formula, functional, remark, result
cubic BaO(100) covered by orthorhombic BaI₂(100), r²SCAN+rVV10, -, work of separation 0.175 J/m²; shortest distance across 3.36 Å; interface dipole 0.359 eV
"Fm-3m Mg2Ge(110) on P63/mmc MoTe2(0001), fit 2", r²SCAN+rVV10, -, work of separation 0.369 J/m²; shortest distance across 3.11 Å; interface dipole -0.100 eV
cubic LuNiSb(110) covered by tetragonal CuInS₂(110), r²SCAN+rVV10, -, work of separation 1.52 J/m²; shortest distance across 2.29 Å; interface dipole 1.05 eV
Pm-3m CoAl(110) on Fm-3m Fe3Al(110), r²SCAN+rVV10, -, work of separation 5.17 J/m²; shortest distance across 2.45 Å; contact potential 0.147 eV
"MgTe/CdSe, strained to CdSe₀.₆₂₅Te₀.₃₇₅ (001)", HSE06 + SOC, -, electron barrier from the first layer into the second -1.81 eV; hole barrier from the first layer into the second 0.0773 eV; calculated first layer's gap 3.01 eV; calculated second layer's gap 1.28 eV
tetragonal AgTaF₆(001) covered by cubic LiCl(100), r²SCAN+rVV10, -, work of separation 0.543 J/m²; shortest distance across 2.01 Å; interface dipole 0.217 eV
ferroelectric orthorhombic HfO₂(100)/orthorhombic MgTi₂O₅(110) heterojunction, r²SCAN+rVV10 with HSE06 band edges, -, valence offset (film less substrate) 0.0164 eV; conduction offset (film less substrate) 1.61 eV
cubic GaSb(100) covered by cubic Ir(100), r²SCAN+rVV10, -, shortest distance across 2.49 Å; interface dipole 0.718 eV
P-6m2 WC(10-10) on P63mc BeO(11-20), r²SCAN+rVV10, -, shortest distance across 1.58 Å; interface dipole 1.58 eV
2D heterostructure PbFI/InSe, r²SCAN+rVV10 with HSE06 band edges, this method failed a lab check: barrier for holes, hole barrier from the lower sheet into the upper 0.466 eV
rhombohedral Bi(011̄2) covered by cubic LaS(100), r²SCAN+rVV10, -, work of separation 1.06 J/m²; shortest distance across 3.30 Å; contact potential -2.02 eV
"orthorhombic CaCl₂(110) covered by cubic AlP(100), fit 3", r²SCAN+rVV10, -, work of separation 0.937 J/m²; shortest distance across 2.32 Å; interface dipole 0.156 eV
tetragonal CaO₂(001)/cubic RuGe(100) heterojunction, r²SCAN+rVV10 with HSE06 band edges, -, valence offset (film less substrate) -1.65 eV; conduction offset (film less substrate) 2.91 eV
Yb deposited on BAs(001), r²SCAN with HSE06 band edges, this method failed a lab check: a barrier's change between two contacts on one III–V crystal; this method failed a lab check: a barrier's change between two nitrides or other such compounds on Si or Ge, electron barrier 1.25 eV; hole barrier 0.508 eV
R-3m CuAlO2(11-20) on C2/m In2Si2O7(110), r²SCAN+rVV10 with HSE06 band edges, -, valence offset (film less substrate) 2.66 eV; conduction offset (film less substrate) 1.38 eV
monoclinic Ga₂O₃(100) covered by orthorhombic PtF₄(010), r²SCAN+rVV10, -, work of separation 0.271 J/m²; shortest distance across 2.02 Å; interface dipole 2.14 eV
orthorhombic Cu₃AsS₄(010) covered by A15 W(111), r²SCAN+rVV10, this method failed a lab check: work of separation, work of separation 3.93 J/m²
face-centered cubic Au(111) covered by CsCl-type HoMg(111), r²SCAN+rVV10, -, work of separation 3.91 J/m²; shortest distance across 2.67 Å; contact potential -2.46 eV
tetragonal RbAlF₄(001) covered by monoclinic La₂SiO₅(100), r²SCAN+rVV10, -, work of separation 0.459 J/m²; shortest distance across 2.95 Å; interface dipole 1.13 eV
rhombohedral RbSmSe₂(101̄4)/B3 AlSb(110) heterojunction, r²SCAN+rVV10 with HSE06 band edges, 4f levels left out, valence offset (film less substrate) -1.10 eV; conduction offset (film less substrate) -0.146 eV
ZrO₂(001) (baddeleyite type) with a Pb(001) overlayer, r²SCAN+rVV10 with HSE06 band edges, -, electron barrier 1.07 eV
tetragonal RuIn₃(001) covered by cubic TiN(100), r²SCAN+rVV10, this method failed a lab check: work of separation, work of separation 1.11 J/m²
2D heterostructure SnSe₂/PtS₂, r²SCAN+rVV10 with HSE06 band edges, this method failed a lab check: barrier for holes, hole barrier from the lower sheet into the upper -0.350 eV
face-centered cubic Al(100) covered by cubic LaSe(100), r²SCAN+rVV10, -, work of separation 1.39 J/m²; shortest distance across 3.14 Å; contact potential -1.98 eV
P-4m2 Si3Ge(112) [diamond structure (110)] on R-3m KLuS2(10-14), r²SCAN+rVV10 with HSE06 band edges, -, valence offset (film less substrate) 1.56 eV; conduction offset (film less substrate) -0.899 eV
tetragonal Ti₅Te₄(110) covered by cubic YMg(100), r²SCAN+rVV10, -, work of separation 1.63 J/m²; shortest distance across 2.93 Å; contact potential -0.770 eV
"I4/mmm Pt2Si(112) on Fm-3m TaN(100), fit 2", r²SCAN+rVV10, -, work of separation 2.53 J/m²; shortest distance across 2.52 Å; contact potential 2.18 eV
ScZr in contact with HfO₂, r²SCAN with HSE06 band edges, a learned potential made the glass; doubtful, hole barrier 4.47 eV
R3m BaTiO3(11-20) on P-4m2 HgCdTe2(100) [zincblende (110)], r²SCAN+rVV10 with HSE06 band edges, -, valence offset (film less substrate) -2.78 eV; conduction offset (film less substrate) 0.454 eV
Pm-3m PbTiO3(110) on I-42d CuInSe2(110), r²SCAN+rVV10, -, work of separation 0.972 J/m²; shortest distance across 2.18 Å
ScOBr on MoSSe, r²SCAN+rVV10 with HSE06 band edges, this method failed a lab check: barrier for holes, hole barrier from the lower sheet into the upper 2.53 eV
monoclinic BiVO₄(010) covered by α-Co₂Si(100), r²SCAN+rVV10, -, shortest distance across 1.79 Å; interface dipole -1.19 eV